Calculated properties

formula	space group	method	formation enthalpy [eV per atom]
Al1 O3 Ti1	R32, no. 155	r2SCAN	-3.16
F6 Fe1 Na1 Sr1	P3, no. 143	r²SCAN+U	-3.25
B2 Co1 Mo2	P4/mbm, no. 127	r2SCAN	-0.38
Cr2 Ni1 Si3 Ta3	Amm2, no. 38	PBE	-0.54